r2SCAN+rVV10 run on 2H-InSe(0001) slab (P63/mmc, no. 194) finished: ionization potential = 5.9 eV
r2SCAN+rVV10 run on InSn2Br5 (I4/mcm), (001) surface finished: ionization potential = 6.1 eV
r2SCAN run on Tb2TeS2(100) slab (Pnma, no. 62) (remark: 4f levels left out) finished: ionization potential = 5.1 eV
r2SCAN+rVV10 run on MgCdSn2P4(100) slab (I-4, no. 82) finished: ionization potential = 5.2 eV